Computed values

According to DD-r2SCAN, Tc_Si in 4H-silicon carbide in #186 (lowest-energy configuration for each charge state) (remark: its two charges lie on unlike sites or axes; not checked against measurements) has a charge-state transition level (-/0) referenced to the VBM of 2.58 eV, a shift per unit pressure of the (0/-1) defect level measured from the valence band edge, E_T − E_V of 5 meV/GPa and a rate of change with pressure of E_C − E_T for the (0/-1) level of -2 meV/GPa.

At the hybrid DFT (HSE06) level, Te on O's site in monoclinic HfO2 in P21/c (on the O site with 3 Hf neighbours at a mean 2.08 Å, net spin 0 μB at charge +2 and 1 μB at charge +1) (remark: it has rearranged away from the named sites; one charge is never the lowest (negative U)) shows a charge-state transition level (+/2+) referenced to the VBM of 3.13 eV and a charge-state transition level (+/2+) under the CBM of 2.59 eV.

According to DD-r2SCAN, C_Si–H_i in β-silicon nitride (N↑ − N↓ equivalent to 1 μB at q = 0 and 0 μB at q = -1, higher-lying local minimum at q = -1) (remark: one charge is never the lowest (negative U); it has rearranged away from the named sites) has a charge-state transition level (-/0) referenced to the VBM of 4.70 eV and a charge-state transition level (-/0) under the CBM of 2.25 eV.